DFT results

* Sn2TiS3Se3 in P3m1, Bi-for-Sn substitution (Bi_Sn) (site 2 of 2), on 1 of 8 sublattice sites: r²SCAN+D3(BJ) (remark: doubtful: it includes the strain energy of another functional's geometry) substitution energy 1.40 eV
* CrSr2O4Cl in Pbcm, Te-for-Cl substitution (Te_Cl), on 1 of 4 sublattice sites: DFT (r2SCAN) (remark: doubtful: it includes the strain energy of another functional's geometry) substitution energy 3.39 eV
* BiSbSe2I2 in Pmn2_1, Te-for-Se substitution (Te_Se) (next to 1 Bi and 2 Sb), on 1 of 8 sublattice sites: PBE+D3 (remark: doubtful: it includes the strain energy of another functional's geometry) substitution energy 0.37 eV
* TaRe in Cmmm, Nb substituting for Ta, 1 in 16: DFT-LDA substitution energy 0.08 eV
* HfNi2Si2 in I4/mmm, Sb substituting for Si, 1 in 10: DFT-LDA (remark: doubtful: it includes the strain energy of another functional's geometry) substitution energy 1.97 eV
* Ga2Al2As3Sb in Pmm2, Se substituting for Sb, 1 in 4: PET-OMat-S (machine-learned potential) substitution energy -0.87 eV
* AlGa2As3 in Imm2, Bi-for-As substitution (Bi_As) (next to 1 Al and 3 Ga), +0.75% biaxial strain in the (001) plane, 1/15 doping: DFT-LDA (remark: doubtful: it includes the strain energy of another functional's geometry) substitution energy 1.02 eV
* 1H-CaAlSi in P-6m2, Ge substituting for Si, 1 in 8: DFT (PBE) substitution energy -0.17 eV
* cubic SnBaO3, Ti-for-Sn substitution (Ti_Sn), on 1 of 8 sublattice sites: PET-OMat-S (machine-learned potential) substitution energy -4.44 eV
* Ga5CoY in P4/mmm, Ca-for-Y substitution (Ca_Y), on 1 of 4 sublattice sites: PET-OMat-S (machine-learned potential) substitution energy 0.99 eV
* WTaS4 in P-6m2, La-for-Ta substitution (La_Ta), on 1 of 4 sublattice sites: PET-OMat-S (machine-learned potential) (remark: doubtful: it includes the strain energy of another functional's geometry) substitution energy 1.74 eV
* TaMoS2Se2 in R3m, Cl substituting for Se (next to 3 Mo), 1 in 8: rev-vdW-DF2 substitution energy 0.20 eV